DFT results

Calculations on Zr₂W₃TiC₆ [P4mm, #99] with PET-OMat-S (machine-learned potential) yield an E_f of -0.33 eV/atom. With r2SCAN, we obtain for Cd₂Ge₂PBi₂As [P1, #1] (P1 configuration, 50% heteroatomic pairs) an E_f of 0.03 eV/atom. With PBEsol, we obtain for Zn2Cd3Hg3Se2Te6 [P1] an E_f of -0.31 eV/atom. Calculations on Ga3Al2P2Sb3 [I-4m2] with PBEsol yield an E_f of -0.20 eV/atom. With PET-MAD-S 1.6 (machine-learned potential), we obtain for SnTe [I4/mmm] an E_f of -0.26 eV/atom. Experiment gives SnTe (Fm-3m) a formation enthalpy of -60.7 kJ/mol (298 K). With SevenNet-l3i5 (machine-learned potential), we obtain for RuZn [Pm3̄m, #221] an E_f of 0.17 eV/atom. Calculations on antiperovskite Ca3SnO [Pm-3m] with HSE06 yield an E_f of -1.68 eV/atom. Calculations on Pt₄Al [I4/m, #87] with PBEsol yield an E_f of -0.46 eV/atom. With PET-OMat-S (machine-learned potential), we obtain for VPt₂Ge [I4/mmm, #139] (remark: not the ground state) an E_f of -0.35 eV/atom. With RPA@r²SCAN, we obtain for W2GaC [R-3m] an E_f of 0.13 eV/atom. With r²SCAN-L, we obtain for Cu5Zn4In [P4/mmm] (remark: doubtful: it includes the strain energy of another functional's geometry) an E_f of -0.04 eV/atom. Calculations on WFe₄ [I4/m, #87] with PET-OMat-S (machine-learned potential) yield an E_f of 0.11 eV/atom.